Calculated properties

PBEsol gives AuCu5Ge2Mg8 (C2/m) an average DOS within approximately ±0.4 eV of the Fermi level of 0.287 states/eV per atom and an E_mix (ref. Mg4Au3Ge and Mg4Cu3Ge, both R-3m) of -6.409 meV per atom.
rev-vdW-DF2 gives Cu3CdSn2O6 (P4mm) an average DOS within approximately ±0.4 eV of the Fermi level of 0.294 states/eV per atom.